Simulation summary

According to HISS, an O vacancy close to the interface between SiO₂ and the underlying Si₃N₄ (within a-SiO₂, 1.4 Å beyond interface 2, first shell of 2 Si) (remark: one site in one model; the defect moves or rebonds away from this site; the same calculation in HSE06 missed its lab check) has a transition level above valence band of amorphous Si3N4 (+2/0) of 0.83 eV.
According to r²SCAN+rVV10, a polar o-phase (Pca21) HfO₂ (100) film with 6 layers of metal ions and vacuum on both sides (polar c axis, coverage of 2 HCl per 25 Å² on each face) (remark: not checked against measurements) has a mean bond length in cation layer 1 (counted from the surface, mean of both faces) of 2.168 Å, a mean bond length in cation layer 2 (counted from the surface, mean of both faces) of 2.125 Å and a mean bond length in cation layer 3 (counted from the surface, mean of both faces) of 2.128 Å.